Calculated properties

Task: estimate the PBE+U result for monoclinic Ag4 Cr1 Fe3 O8 (C2/m).
Answer: largest atomic spin magnetic moment 4.260 μB

Task: estimate the HSEsol result for rhombohedral Cr1 F12 K4 Pt1 (R3̄m) (+1% biaxial strain in the (0001) plane).
Answer: largest atomic spin magnetic moment 1.722 μB